At the r2SCAN+rVV10 level, neutral Ti_Ni in Hf₂TiNi₄Ge₄ (space group Immm, no. 71) (relative to the pure elements, supercell of 33 atoms) (remark: doubtful: it includes the strain energy of another functional's geometry) shows a formation energy E_f of 1.57 eV.

According to r2SCAN, neutral Cᵢ in Zr₄NiS₈ (space group C2/m, no. 12) (relative to the pure elements, supercell of 26 atoms) has a formation energy E_f of 5.19 eV.

According to HSE06, neutral Hᵢ in La₆TaO₁₂ (space group R3̄, no. 148) (relative to the pure elements, supercell of 38 atoms) (remark: doubtful: it includes the strain energy of another functional's geometry) has a formation energy E_f of -2.99 eV.

According to SevenNet-0 (machine-learned potential), neutral Ag_Ga (site 1 of 2) in NaAgGa₂S₄ (space group I4̄, no. 82) (relative to the pure elements, supercell of 32 atoms) has a formation energy E_f of 2.75 eV.

According to PBEsol, neutral v_V in manganese pyrovanadate (Mn₂V₂O₇) (space group P1̄, no. 2) (relative to the pure elements, supercell of 66 atoms) has a formation energy E_f of 6.30 eV.

At the r2SCAN level, neutral V_La (5-fold site) in La₃Pt₂ (space group R3̄, no. 148) (lanthanum-rich, 30 atoms/cell) (remark: doubtful: a label or description may not fit the structure that was computed) shows a formation energy E_f of 0.69 eV.

At the HSE06 level, neutral V_La (site 1 of 2) in La₃Pt₄Ge₂ (space group C2/m, no. 12) (relative to the pure elements, supercell of 27 atoms) (remark: doubtful: it includes the strain energy of another functional's geometry) shows a formation energy E_f of 4.79 eV.

At the PET-OMAD-S (machine-learned potential) level, neutral V_Cu (next to 1 Au and 11 Cu) in AuCu₄ (space group Immm, no. 71) (copper-rich, 35 atoms/cell) shows a formation energy E_f of 1.19 eV.

According to MACE-MPA-0 (machine-learned potential), a neutral P vacancy (site 5 of 7) in InGaAl5P7 (space group R3m) (42-atom cell, from the pure elements) has a formation energy E_f of 3.28 eV.

At the PBEsol level, neutral Te_Zn (site 2 of 7) in Zn₇S₆Te (space group R3m, no. 160) (relative to the pure elements, supercell of 42 atoms) shows a formation energy E_f of 3.67 eV.

According to HSE06, neutral V_S (next to 1 Hf, 1 Sn and 1 Zr) in HfZrSn₂S₈ (space group C2/m, no. 12) (relative to the pure elements, supercell of 24 atoms) (remark: doubtful: it includes the strain energy of another functional's geometry) has a formation energy E_f of 1.84 eV.

According to rev-vdW-DF2, neutral Srᵢ in BaSr₂Hf₃O₉ (space group P4/mmm, no. 123) (relative to the pure elements, supercell of 30 atoms) (remark: doubtful: it includes the strain energy of another functional's geometry) has a formation energy E_f of 7.08 eV.

According to PET-OMAD-S (machine-learned potential), a neutral Y-on-Pt antisite (5-fold site) in Y2Pt3CuGe4 (space group P-4m2) (30-atom cell, from the pure elements) has a formation energy E_f of 2.69 eV.

At the HSE06 level, neutral V_Pt (site 2 of 4) in NbPt₉Zn₂ (space group P4/mmm, no. 123) (relative to the pure elements, supercell of 24 atoms) (remark: doubtful: it includes the strain energy of another functional's geometry) shows a formation energy E_f of 1.48 eV.

At the MACE-MPA-0 (machine-learned potential) level, neutral Al_Ga (site 1 of 2) in In₄Ga₂AlP₇ (space group R3m, no. 160) (relative to the pure elements, supercell of 42 atoms) shows a formation energy E_f of -0.40 eV.

According to optB88-vdW, a neutral S vacancy (6-fold site) in Sb2STe2 (space group Cm) (30-atom cell, from the pure elements) (remark: doubtful: it includes the strain energy of another functional's geometry) has a formation energy E_f of 2.22 eV.

At the LDA level, neutral V_Si (site 4 of 4) in SnSi₂ (space group P2/m, no. 10) (silicon-rich, 24 atoms/cell) (remark: doubtful: it includes the strain energy of another functional's geometry) shows a formation energy E_f of 1.38 eV.

According to TM, a neutral Pt vacancy (site 3 of 4) in La2MnPt9 (space group P4/mmm) (24-atom cell, from the pure elements) (remark: doubtful: it includes the strain energy of another functional's geometry) has a formation energy E_f of 1.37 eV.

According to PBEsol, neutral Bᵢ in CaFeB (space group P4/nmm, no. 129) (relative to the pure elements, supercell of 24 atoms) has a formation energy E_f of 1.25 eV.

According to PET-OMAD-S (machine-learned potential), neutral W_Ti (14-fold site) in Ti₃W (space group Cmcm, no. 63) (tungsten-rich, 32 atoms/cell) has a formation energy E_f of 0.20 eV.

At the r2SCAN level, neutral V_O in Pb₃TeO₄I₂ (space group C2, no. 5) (relative to the pure elements, supercell of 30 atoms) shows a formation energy E_f of 3.09 eV.

At the PET-OMat-S (machine-learned potential) level, neutral Hᵢ in K₅PtAuO₂ (space group P4/mmm, no. 123) (relative to the pure elements, supercell of 36 atoms) shows a formation energy E_f of -0.10 eV.

According to HSE06, neutral V_Ga (site 3 of 3) in La₂Ir₃AgGa₄ (space group P4̄m2, no. 115) (relative to the pure elements, supercell of 30 atoms) (remark: doubtful: it includes the strain energy of another functional's geometry) has a formation energy E_f of 1.49 eV.

At the PET-OMat-S (machine-learned potential) level, a neutral Mo vacancy (site 4 of 5) in TaWMo5 (space group I4mm) (35-atom cell, from the pure elements) shows a formation energy E_f of 3.49 eV.